Simulation summary

Fe2BaPAs (space group Fmm2) was studied in PET-OMat-S (machine-learned potential), where its ω_max(Γ) of the simulation cell equals 397.3 cm-1. Within DFT-r2SCAN, InTlK2Cl8 (space group I-4) is found to have an ω_max(Γ) of the simulation cell of 314.4 cm-1 and an alloy formation enthalpy from the I41/a parent compounds KTlCl4 and KInCl4 of 0.285 meV atom⁻¹. KSePS (space group Cc) (same cell size and shape as KSeAsS) was studied in DFT-HSE06, where its ω_max(Γ) of the simulation cell equals 555.3 cm-1. CdNaKTe2 (space group I-4m2) was studied in DFT-PBEsol, where its ω_max(Γ) of the simulation cell equals 217.8 cm-1.